Computed values

optB86b-vdW run on HfPtS2Te2, isolated sheet, +3% uniaxial strain in its plane, at right angles to a shortest lattice vector, other dimensions held (remark: doubtful) finished: work function = 4.7 eV
DFT (r2SCAN) run on PtCuAl4 in I422 finished: density of states within about 0.2 eV of the Fermi level = 0.371 states/eV per atom
DFT-PBEsol run on In6TeSe3S2, isolated sheet (remark: doubtful) finished: ionization energy = 6.1 eV
SevenNet-l3i5+D3(BJ) (machine-learned potential) run on W4SeS7 in R3m, no. 160, -0.5% biaxial strain in the (0001) plane finished: energy relative to the unstrained cell = 0.732 meV/atom, mean in-plane stress, positive in tension = -1.362 GPa